First-principles data

At the r2SCAN-D4//ωB97X-D3(BJ) level, the loss of PH3 from SnH2(PH3) to give SnH2 in the gas phase (remark: not checked against measurements) shows a BDE at 0 K of 0.74 eV. According to ωB97M-V//ωB97X-D3(BJ), the formation of the VOBr⁺/Br⁻ ion pair in electron collisions with free VOBr2 molecules (remark: not checked against measurements) has a 0 K thermochemical threshold energy of 8.74 eV. According to HSE06-D3(BJ)//r2SCAN+rVV10 with a ωB97M-V cluster correction, the etch step (*CH2)(*O)2SiF + HF(g) → (*CH2)(*O)SiF2 + *OH (HF breaking the Si-O back bond; CH2 in place of one of the site's O neighbours) on α-cristobalite SiO2(101) with 4.9 single silanols per nm² (1.63 nm² cell) (remark: r2SCAN+rVV10 missed its lab check on barriers) has an E_a (from the adsorbed state) of 1.72 eV, a barrier height relative to the separated reactants of 1.02 eV and a reverse barrier of 0.85 eV. According to r²SCAN, an In atom (neighbours O at 2.10, 2.11, 2.11, 2.12 and 2.20 Å; nearest metal Zn at 3.00 Å; 5.31 Å from the defect) at an O vacancy holding one H (charge 0; as H on metal; the missing O was bonded to 3 Zn; nearest metals Zn at 1.6 Å, Zn at 1.7 Å, Zn at 2.8 Å, Zn at 3.1 Å and In at 3.2 Å) in amorphous In-Zn-O with In:Zn = 1:2 (remark: not checked against measurements; a learned potential made the glass; this method's Ga and In couplings were 30 to 70% too small in two measured radicals; the isotropic part lacks core polarization; this form is never the stable one in HSE06) has a Fermi contact term for ¹¹⁵In of 44.2 MHz, a smallest-magnitude principal value of the ¹¹⁵In hyperfine tensor of 43.2 MHz, an intermediate-magnitude principal value of the ¹¹⁵In hyperfine tensor of 43.7 MHz and a largest-magnitude eigenvalue of the In-115 hyperfine matrix of 45.6 MHz. At the PBEsol + dilute-defect thermodynamics level, Re vacancy in Al6Re [Cmcm] (remark: not checked against measurements) shows an effective defect formation energy in the stoichiometric compound at low temperature of 1.23 eV. According to RPBE//r2SCAN+rVV10, isopropoxodimethylaluminium adsorbed on clean Mo(110) surface (simulation cell cross-section 1.12 nm²) (remark: not checked against measurements) has a molecular E_ads, negative for exothermic adsorption of -0.82 eV. At the HSE06 on r2SCAN geometries level, an In atom (bonded to 6 O; 2.53 Å from the defect) at an O vacancy (charge +2; the missing O was bonded to 2 In and 2 Zn; nearest metals In at 2.0 Å, Zn at 2.4 Å, In at 2.5 Å, Zn at 3.2 Å and Zn at 3.3 Å) in non-crystalline In–Ga–Zn oxide with [In]:[Ga]:[Zn] = 1:1:2 (remark: such values missed their lab check, which had only other elements; a learned potential made the glass; includes a lasting rearrangement of the glass) shows a ¹¹⁵In quadrupolar coupling constant C_Q of 246 MHz. At the HSE level, Pca2₁ Hf0.5Zr0.5O2 with 6.25% Sn on the cation sites (0 GPa, Hf15Zr15Sn2O64 quasirandom supercell, single configuration) (remark: not checked against measurements) shows an a-axis length of 5.270 Å, a cell length b of 5.041 Å and a c-axis lattice parameter of 5.075 Å. At the ωB97M-V//PBE0-D3(BJ) level, the gas-phase reaction NbF2 → NbF + F (remark: not checked against measurements) shows a bond dissociation energy at 298 K (as an enthalpy) of 641.3 kJ/mol, a ΔG (298 K, 1 bar) of 605 kJ/mol, a ΔG (500 K, 1 bar) of 579 kJ/mol and a ΔG (700 K, 1 bar) of 553 kJ/mol. According to rev-vdW-DF2, the reaction Rh(CH2CHCHCH2)(Cp)* + O* → Rh(cyclo[CCHCHCHCH])(CH2CHCHCH2)* + OH* on Rh(211) (remark: DFT didn't follow the whole path) has a TS C···H distance (bond cleavage) of 1.48 Å, a length of the forming H-O bond in the transition state of 1.25 Å, a TS imaginary mode frequency with a frozen slab (absolute value) of 1589 cm-1, a Q_ads^TS (Bader, net) of -0.89 e and a zero-point energy correction to the forward activation energy of -0.12 eV. At the r²SCAN level, Co at the Σ9 (114)[1-10] symmetric tilt grain boundary in bcc W (one solute atom per 0.85 nm²) (remark: only its sign was checked against measurements) shows a change in Griffith work of interfacial separation per solute atom (Rice-Wang, negative if embrittling), solute at the energetically preferred site on either fracture surface of -0.36 eV and a W_sep(segregated) − W_sep(clean), solute at the lowest-energy site on either fracture surface of -0.07 J m-2. According to r2SCAN + transition-state theory with a kT/h prefactor, a regular As-As bond near the interface of Al2O3 on As-terminated In0.5Ga0.5As(001) (1.2 Å into the In0.5Ga0.5As from interface 1, the upper As-terminated (001) face of In0.5Ga0.5As against Al2O3, total charge +1, reaction: among the atoms of As-H-As, a step that breaks As-As and As-H and forms As-As, O-H and Al-O) (remark: one path at one site in one model; a more direct path may be much lower; more than one step, with one saddle converged; not checked against measurements) has a log₁₀ of the forward reaction rate (s⁻¹) including zero-point energy at 125 °C of -15.5 and a log₁₀ of the forward reaction rate (s⁻¹) including zero-point energy at 400 °C of -3.7. At the ωB97M-V//ωB97X-D3(BJ) level, gaseous C3F3 (name: trifluoropropargyl radical) shows a C 2p contribution to the orbital occupied by the extra electron at the optimized anion geometry of 59 %, a C 2s contribution to the orbital occupied by the extra electron at the optimized anion geometry of 22 %, a F 2p contribution to the orbital occupied by the extra electron at the optimized anion geometry of 13 %, a fraction of the relaxed anion's excess-electron orbital outside the occupied free-atom shells of 5 % and a root-mean-square orbital radius r_rms of the excess electron (relaxed anion) of 1.6 Å. At the GGA-PBEsol level, interstitial N at the Σ5 (210)[001] symmetric tilt grain boundary in CsCl-type RuAl (one solute atom per 1.19 nm²) (remark: not checked against measurements) shows a segregation energy at the most stable site, relative to an interstitial site in bulk RuAl (negative = favourable) of -0.16 eV. According to a collision-limit estimate on ωB97M(2)//PBE0-D3(BJ) with Lindemann falloff, the gas-phase reaction Al(MeCp)I2 → Al(MeCp)I + I (remark: not checked against measurements) has a log10 of an upper bound on the rate constant in s⁻¹ at 300 °C, in 100 Pa of N2 of -12.0. According to HSE, As on Sb's site in rhombohedral Sb2Te3 [R-3m] has a d_NN(As–Te) at q = 0 of 2.76 Å and an As displacement from the ideal lattice site, charge state 0 of 0.03 Å.